formula, symmetry, case, functional, cleaving energy [J/m²]
SnSSe, "Cm, No. 8", "2D sheet, 1 layer thick", PBE+D3(BJ), 0.34